[GGA-PBE] MnNiSeTe (space group P3m1, #156): net spin moment = 0.80 Bohr magnetons per atom
[GGA-PBE] Pb2SrZr3O9 (space group P4/mmm, #123): average volume per atom = 14.6 Å³ per atom
[MEAM (force field)] Fe5Ni (space group C2/m, #12) (remark: without LO-TO splitting): highest phonon wavenumber at q = 0 (without LO–TO splitting) = 274 cm^-1
[GGA-PBEsol] LaScHf2O7 (space group C2, #5): ΔH_f = -3.50 eV atom⁻¹
[rev-vdW-DF2] monoclinic InSe (remark: without LO-TO splitting): highest phonon wavenumber at q = 0 (without LO–TO splitting) = 206 cm^-1 [measured: InSe (γ (3R), R3m): highest zone-centre phonon 225 cm⁻¹ (single crystal, A1 nonpolar mode, Raman scattering)]
[PET-MAD-S 1.6+D3(BJ) (machine-learned potential)] SrF2 (space group P4_2/mnm, #136): energy difference ΔE with respect to the fluorite structure = 144.9 meV atom⁻¹
[GGA-PBE] ordered In0.5Al0.25Ga0.25As (space group Pm, #6), (010)-plane biaxial strain: +0.75%: elastic strain energy = 0.788 meV atom⁻¹, mean in-plane normal stress in the tension-positive convention = 0.778 GPa
[EAM (force field)] NiCu2Al (space group R3m, #160) (remark: doubtful: it relaxed to a cell whose proportions differ from the given one's by over 8%): elastic tensor component C44 = 21.99 GPa, Voigt-Reuss-Hill Poisson ratio ν_VRH = 0.344, polycrystalline longitudinal sound velocity = 4.050 km s⁻¹, S-wave velocity of the polycrystalline material = 1.977 km s⁻¹, elastic Debye temperature θ_D = 282.9 K
[GGA-PBE] PdSeO3, 2D sheet: ionization potential = 5.26 eV
[HSE03] PbGe3O8 (space group Cmmm, #65): theoretical band gap E_g = 1.43 eV
[GGA-PBE] KNO3 (space group Pmmn), started as P21/m: relative total energy (Pnma phase taken as zero) = 22.94 meV atom⁻¹
[GLLB-SC] tetragonal PbTiO3: m_h* (harmonic average over directions) = 0.604 mₑ
[SevenNet-l3i5 (machine-learned potential)] GaAlP2 (space group Pmc21), -1.2% uniaxial strain along [001]: average volume per atom = 20.7 Å³ per atom
[r²SCAN] Tl2VF5 (space group Cmcm, #63): maximum site-projected spin moment = 1.860 Bohr magnetons
[AM05] MnBi (space group P6_3/mmc, #194), +2.4% (0001) biaxial strain, out-of-plane dimension fixed: net spin moment = 1.76 Bohr magnetons per atom [measured: unstrained MnBi (P63/mmc): saturation moment per atom 1.98 μB (0 K)]
[GGA-PBE] Si2CN4 (space group Aea2, #41), (001)-plane biaxial strain: +2%: average volume per atom = 13.9 Å³ per atom
[DFT-LDA] GaBNSb (space group P-6m2) (remark: doubtful): D(E) averaged from about 0.2 eV below to about 0.2 eV above E_F = 0.012 states/eV per atom
[GGA-PBE] ordered Ga0.25Al0.75N (space group R-3m, #166): average volume per atom = 8.8 Å³ per atom
[optB88-vdW] PbSn4Se5 (space group I4/mmm, #139), +1.6% (001) biaxial strain, out-of-plane dimension fixed: elastic strain energy = 5.789 meV atom⁻¹, mean in-plane normal stress in the tension-positive convention = 1.922 GPa
[GFN1-xTB (tight binding)] ordered AlP0.5As0.5 (space group R3m, #160), (11-20)-plane biaxial strain: -3.6%: elastic strain energy = 23.20 meV atom⁻¹, mean in-plane normal stress in the tension-positive convention = -4.828 GPa
[GGA-PBEsol] KNbO3 (space group Pm-3m) (remark: doubtful): m_h* (harmonic average over directions) = 1.485 mₑ
[HSEsol] BaGeSi3O9 (space group P-6c2, #188): theoretical band gap E_g = 5.65 eV
[GGA-PBE] Pr3CrB5C2 (space group Cmcm, #63): ΔH_f = -0.21 eV atom⁻¹
[HSE06@PBE] Hf2ZrSnSe8 (space group I-42m, #121): theoretical E_g^dir = 1.662 eV
[r2SCAN+rVV10] Cu2NiPb (space group Fm-3m, #225): wavenumber of the lowest-lying optical phonon at the Brillouin zone centre (negative if imaginary) = 113.8 cm^-1
[GGA-PBEsol] ordered PbHf0.5Ti0.5O3 (space group Pmm2, #25) (remark: doubtful): m_h* (harmonic average over directions) = 0.504 mₑ
[r²SCAN] Mn2NiAgAl4 (space group Pmmm, #47): theoretical band gap E_g = 0.00 eV
[GGA-PBEsol] Sr2ZrTiO6 (space group Pmm2): mass per unit volume = 5.204 g/cm3, ⟨d_NN⟩ = 2.079 Å, lattice parameter a = 4.010 Å, lattice parameter b = 7.954 Å
[GW (G0W0 from PBE)] SnO2 (space group P42/nmc), on the lattice of ZrO2: theoretical E_g^dir = 2.030 eV [measured: unstrained SnO2 (rutile, P42/mnm): band gap 3.5 eV]
[GGA-PBEsol] ordered In0.5Ga0.5N (space group P3m1, #156), (10-10)-plane biaxial strain: +1% (remark: without LO-TO splitting): highest phonon wavenumber at q = 0 (without LO–TO splitting) = 633 cm^-1
[PET-MAD-S 1.6 (machine-learned potential)] Be2Pb2As3P (space group R3m): average volume per atom = 23.2 Å³ per atom
[r²SCAN] LiLaBi2 (space group P4/nmm, #129), uniaxial strain ∥ [110]: -1.5%: average volume per atom = 28.6 Å³ per atom